First-principles data

BaAgSbSe3 in C2/c / r²SCAN+rVV10 / nearest neighbours (Ag–Se) 2.55 Å / nearest neighbours (Sb–Se) 2.57 Å / nearest neighbours (Ba–Se) 3.29 Å
Sc10NiZn3 in P63/mmc / r2SCAN / nearest neighbours (Sc–Ni) 2.52 Å / nearest neighbours (Sc–Zn) 2.79 Å
rubidium sodium vanadium bromide Rb3NaV2Br9 in C2/m, monoclinic / r²SCAN+U+rVV10 / nearest neighbours (V–Br) 2.52 Å / nearest neighbours (Na–Br) 2.79 Å / nearest neighbours (Rb–Br) 3.71 Å
Ba-Ni-Sn compound BaNi2Sn2 in P4/nmm, tetragonal / r2SCAN / nearest neighbours (Ni–Sn) 2.59 Å / nearest neighbours (Ba–Ni) 3.44 Å
Ta-Mo compound Ta7Mo in Cmmm, orthorhombic / r2SCAN / nearest neighbours (Ta–Mo) 2.79 Å / nearest neighbours (Ta–Ta) 2.85 Å
TeSeF in P-1, triclinic / r²SCAN+rVV10 / nearest neighbours (Te–F) 2.12 Å / nearest neighbours (Te–Se) 2.55 Å
Mg4Ag5 in P63/mcm / r2SCAN / nearest neighbours (Mg–Ag) 2.69 Å / nearest neighbours (Ag–Ag) 2.85 Å / nearest neighbours (Mg–Mg) 2.85 Å
Ra2CuO3 in Immm / r²SCAN+U / nearest neighbours (Cu–O) 1.93 Å / nearest neighbours (Ra–O) 2.77 Å
K3Cu2Br2Cl5 in I4/mmm, tetragonal / r²SCAN+rVV10 / nearest neighbours (Cu–Cl) 2.39 Å / nearest neighbours (Cu–Br) 2.54 Å / nearest neighbours (K–Cl) 3.22 Å
rubidium cadmium titanium chloride RbCdTiCl6 in Cc, monoclinic / r²SCAN+U+rVV10 / nearest neighbours (Ti–Cl) 2.43 Å / nearest neighbours (Cd–Cl) 2.60 Å / nearest neighbours (Rb–Cl) 3.23 Å
LuAsP4 in P21/m, monoclinic / r2SCAN / nearest neighbours (P–P) 2.16 Å / nearest neighbours (As–P) 2.32 Å / nearest neighbours (Lu–P) 2.88 Å
cobalt germanide Co3Ge in Cmcm, orthorhombic / r2SCAN / nearest neighbours (Co–Co) 2.39 Å / nearest neighbours (Co–Ge) 2.39 Å